crystal & space group & system & method & remark & workfunction [eV] \\
\hline
FMnS$_{5}$ & P1 & isolated sheet, 2L & rVV10 & doubtful & 5.6 \\
(100) NbPdTa surface & P4/nmm & film 6.5 angstroms in thickness & WC & - & 3.6 \\
Bi$_{3}$La & - & (100) surface slab, t$_{film}$ ≈ 9 Å, surface ∥ parent {110}_tet, Pb replacing the outermost Bi & r2SCAN meta-GGA & - & 3.5 \\
(010) Ca$_{3}$Ga$_{2}$Ge$_{4}$ surface & C2/m & film 8.2 angstroms in thickness & r2SCAN meta-GGA & doubtful: the cells may differ in a second way, such as a distortion that only some of them made, so their differences needn't come from the stated change & 3.5 \\
Hf2NiSi2 & C2/m & (010) surface, 3.8 Å film & r2SCAN meta-GGA & - & 4.3 \\
NaCeSe2 & R-3m & (11-20) surface, 12.7 Å film & DFT (PBEsol) & - & 3.0 \\
BaInSb & Pnma & (100) surface, 8.2 Å film & DFT-LDA & - & 3.6 \\
(110) RuTaTi$_{4}$ surface & C2/m & film 11.6 angstroms in thickness & HSE06 hybrid DFT & - & 3.4 \\
(101) Bi$_{2}$Ti surface & I4/mcm & film 8.9 angstroms in thickness & HSE06 hybrid DFT & - & 4.0 \\
AuAg5 & P4/mmm & (110) surface, 8.2 Å film & r2SCAN meta-GGA & - & 4.3 \\
(0001) Nb$_{2}$Ta$_{6}$Ti surface & P-3m1 & film 17.0 angstroms in thickness & HSE06 hybrid DFT & - & 3.9 \\
CuIr$_{2}$Nb & - & (100) surface slab, t$_{film}$ ≈ 8 Å, surface ∥ parent {110}_tet, Pd replacing the outermost Cu & HSE06 hybrid DFT & - & 4.7 \\
(11-20) ordered Hf$_{0.5}$Ti$_{0.5}$N surface & R-3m & film 7.7 angstroms in thickness & r2SCAN+SOC & - & 3.1 \\
(10-10) Cu$_{3}$Mg$_{2}$P surface & P6$_{3}$/mmc & film 12.9 angstroms in thickness & DFT (PBEsol) & doubtful & 3.9 \\
(010) Au$_{6}$RhZr$_{2}$ surface & C2/m & film 5.8 angstroms in thickness & HSE06 hybrid DFT & - & 4.5 \\
AuFe$_{2}$Pt & - & (110) surface slab, thickness ~8 Å, Ag replacing the outermost Au atoms & DFT-LDA & - & 5.0 \\